Simulation summary

zinc-blende BN was studied in r2SCAN+rVV10, where its isotropic average of the lattice thermal conductivity tensor at 300 K equals 833.4 W/m·K and its mean phonon thermal conductivity κ_ph at 300 K, excluding phonon-isotope scattering equals 1828 W/m·K. Measurements on it find a thermal conductivity of 7.4 W/(cm K) (zincblende).
Within M06-SX, AgCuAl6 (P4/mmm) is found to have a calculated band gap of 0.00 eV.
MnFeSn2 (Fm-3m) was studied in MS1, where its average volume per atom equals 18.6 A^3/atom.
Within r2SCAN, CsAgSnCl6 (P312) (remark: doubtful) is found to have a reciprocal of the direction-averaged inverse hole effective mass of 5.987 m0.
Within SCAN+rVV10, SrCoO2 (P3_121) is found to have a largest on-site spin moment of 2.590 Bohr magnetons.
Within r2SCAN+rVV10, TaMnCrS6 (Cm) is found to have an average volume per atom of 19.1 A^3/atom.
Within WC, BaCdO2 (R-3m) (remark: doubtful: it includes the strain energy of another functional's geometry) is found to have a heat of formation of -1.73 eV/atom.
Li3PSe3S (Cm) was studied in PBEsol, where its v_t (polycrystal) equals 1.741 km s⁻¹ and its Debye temperature from elastic constants equals 209.7 K.